Computed values

- Co3Ru3Ta2 in P-4m2, Pt substitutional on Co (next to 4 Co, 4 Ru and 4 Ta), sublattice concentration 1/12: DFT (LDA) (remark: doubtful: it includes the strain energy of another functional's geometry) substitution energy -0.80 eV
- In3Sc2Y3N8 in Cm, Mg substitutional on Sc (site 2 of 2), sublattice concentration 1/4: hybrid DFT (HSE06) (remark: doubtful: it includes the strain energy of another functional's geometry) substitution energy 4.43 eV
- Ta3Nb5As3P5 in P1, Ge substituting for P (next to 6 Nb), 1 in 10: hybrid DFT (HSE06) (remark: doubtful: it includes the strain energy of another functional's geometry) substitution energy 1.93 eV
- ordered Sn0.25Si0.25Ge0.5 in P3m1, As substitutional on Ge (site 2 of 8), sublattice concentration 1/24: DFT (r2SCAN) substitution energy 0.27 eV
- MoHf3C4 in P-1, B substitutional on C (next to 5 Hf and 1 Mo), sublattice concentration 1/16: hybrid DFT (HSE06) substitution energy 0.66 eV
- InGa2As2Sb in I-4m2, Be substituting for Ga, 1 in 10: TM (remark: doubtful: it includes the strain energy of another functional's geometry) substitution energy 0.57 eV
- tetragonal HfO2, Ce substitutional on Hf, sublattice concentration 1/8: hybrid DFT (HSE06) (remark: doubtful: two programs disagree under PBEsol) substitution energy 0.31 eV
- IrRh5Al6 in C2/m, Ga substituting for Al (next to 2 Ir and 6 Rh), 1 in 18: DFT (LDA) (remark: doubtful: it includes the strain energy of another functional's geometry) substitution energy 0.95 eV